Crystal	Space group	System	Theory	Result	expt.
GeO2	P321, No. 150	-	HSE	magnetic moment 0.00 μB/atom	-
InSn2Sb	I-42d, No. 122	-	r2SCAN+rVV10	width of the hyperbolic range of photon energy 0.00 eV; chroma C* 0.0; lightness L* 73; redness a* 0.00; yellowness b* 0.0; share of sunlight that a flat surface absorbs 53 %	-
ordered Hg0.75Zn0.25S	I-42m, No. 121	temperature: 600, bands: hse06, carriers: holes, doping: 19	perturbation theory (r2SCAN)	electronic permittivity, as AMSET was given it 8.8	-
Bi2Se3	C2/m	-	HSE06+D3	computed band gap 0.85 eV	Bi2Se3 (tetradymite, R-3m): band gap = 0.27 eV (298 K)
Hf4Ta8BiSb2As	Pmm2	(001) surface	GGA-PBEsol	surface energy 1.09 J/m2	-
Li3Pt4Al	Im-3m, No. 229	spin-orbit: if heavy	the Boltzmann equation for a metal (on r2SCAN's electron-phonon coupling, with PBEsol's spin-orbit correction)	phonon-limited resistivity at 300 K 5.28 μΩ cm; phonon-limited resistivity at 300 K along the best direction in r2SCAN, with any correction for spin-orbit coupling 5.28 μΩ cm; ratio of the highest to the lowest resistivity by direction in r2SCAN, with any correction for spin-orbit coupling 1.00; mean free path of electrons at 300 K in r2SCAN, with any correction for spin-orbit coupling 22.8 nm; Drude lifetime of the electrons at 300 K in r2SCAN, with any correction for spin-orbit coupling 21.6 fs; resistivity at 300 K of a square wire 8 nm wide in r2SCAN, with any correction for spin-orbit coupling 17.6 μΩ cm	-
Bi2Ta3V3S12	Amm2, No. 38	-	HSE	computed least direct gap 0.46 eV; density 6.09 g/cm³; energy above competing phases 101 meV/atom	-
K2MgNb4O8	R-3m	-	HSE	volume 12.2 Å³/atom	-
Mn3AsN	P-4m2	-	r²SCAN	formation energy -0.45 eV/atom	-
BeTe	F-43m	-	perturbation theory (r2SCAN)	electronic permittivity, as AMSET was given it 6.9	-
AlTa2O6(110) surface	P42/mnm, No. 136	-	r²SCAN	ionization potential 4.56 eV	-
Rb2O2	Immm, No. 71	carriers: electrons	full matrix elements in PBEsol, on HSE06's bands	electron mobility from full matrix elements 17 cm²/(V s)	-
CdAsP	I212121	(121) surface	r²SCAN	surface energy 0.59 J/m2	-
YZnGe	P63/mmc	-	r2SCAN, with independent particles	film's extinction coefficient k at 365 nm 2.45; film's refractive index n at 365 nm 2.77	-
FeCoB	Fmmm	(311) surface	r²SCAN	surface energy 2.56 J/m2	-
MgPdCu3Bi	R3m, No. 160	-	r²SCAN	density 9.28 g/cm³; energy above competing phases 129 meV/atom; cohesive energy 3.41 eV/atom; states at Fermi level 0.196 per eV per atom	-